Calculated properties

## polar orthorhombic (Pca21) ZrO2 with Mg on 3.12% of the cation sites and compensating vacancies on 1.56% of the O sites, (001) film at +2% biaxial strain, one quasi-random Zr31MgO63 cell, uniform polarization reversal with the polar and spacer layers swapping roles
PBEsol results
remark: not checked against measurements
transition-state energy for polarization switching, relative to the initial polar state: 16.7 meV per formula unit
reaction energy of polarization switching, E_final − E_initial, without dopant rearrangement: 12.8 meV per formula unit
spontaneous polarization Ps (half the switched charge along c): 42.6 μC/cm2

## HfO2 (polar orthorhombic Pca2₁) doped with Er on 6.25% of the cation sublattice and charge-balanced by vacancies on 1.56% of O sites, stress-free boundary conditions, one quasirandom Hf30Er2O63 simulation cell, whole-cell polarization switching that swaps polar and spacer layers
PBEsol results
remark: not checked against measurements; another path to the same state is lower
transition-state energy for polarization switching, relative to the initial polar state: 94.0 meV per formula unit

## wurtzite GaN with 8.33% Gd on the cation sublattice, biaxially strained (-2%) (0001) film, single Ga44Gd4N48 SQS, coherent polarization reversal through the layered hexagonal phase
LDA results
remark: not checked against measurements
transition-state energy for polarization switching, relative to the initial polar state: 593.8 meV per formula unit
reaction energy of polarization switching, E_final − E_initial, without dopant rearrangement: 0.4 meV per formula unit

## cation-codoped polar orthorhombic ZrO2 containing Gd (6.25% of cation sites) and Ta (6.25% of cation sites), stress-free, single Zr28Gd2Ta2O64 special quasirandom structure, lowest-barrier path found without constraints for polarization reversal in 32 formula units
PBEsol results
remark: not checked against measurements; its saddle is one of uniform reversal
transition-state energy for polarization switching, relative to the initial polar state: 29.5 meV per formula unit

## polar orthorhombic (Pca21) Hf0.5Zr0.5O2 with Ca on 6.25% of the cation sites and compensating vacancies on 3.12% of the O sites, stress-free, one quasi-random Hf15Zr15Ca2O62 cell, uniform polarization reversal with the polar and spacer layers swapping roles
r²SCAN+rVV10 results
remark: not checked against measurements
transition-state energy for polarization switching, relative to the initial polar state: 54.5 meV per formula unit
reaction energy of polarization switching, E_final − E_initial, without dopant rearrangement: 44.1 meV per formula unit
spontaneous polarization Ps (half the switched charge along c): 44.4 μC/cm2

## wurtzite-type AlN substituted with zinc on 18.8% of the cation sites and compensating nitrogen vacancies on 6.25% of the nitrogen sites, σ = 0, Al39Zn9N45 SQS (one configuration), homogeneous P reversal, wurtzite → h-BN-like → inverted wurtzite
r²SCAN+rVV10 results
remark: not checked against measurements
transition-state energy for polarization switching, relative to the initial polar state: 174.7 meV per formula unit
reaction energy of polarization switching, E_final − E_initial, without dopant rearrangement: 20.2 meV per formula unit

## polar orthorhombic (Pca21) Hf0.5Zr0.5O2 with La on 6.25% of the cation sites and compensating vacancies on 1.56% of the O sites, (001) film at 0% biaxial strain, one quasi-random Hf15Zr15La2O63 cell, uniform polarization reversal with oxygen crossing the cation planes, through Pbcm
r²SCAN+rVV10 results
remark: not checked against measurements
transition-state energy for polarization switching, relative to the initial polar state: 139.2 meV per formula unit
reaction energy of polarization switching, E_final − E_initial, without dopant rearrangement: 5.5 meV per formula unit
spontaneous polarization Ps (half the switched charge along c): 65.6 μC/cm2

## polar orthorhombic (Pca21) HfO2 with Al on 12.5% of the cation sites and compensating vacancies on 3.12% of the O sites, with the dopants filling adjacent cation planes in turn, normal to the polar phase's b axis, stress-free, Hf28Al4O62 cell, uniform polarization reversal through the tetragonal structure
HSE06 on r²SCAN+rVV10 geometries results
remark: not checked against measurements; the tetragonal structure is distorted
transition-state energy for polarization switching, relative to the initial polar state: 68.9 meV per formula unit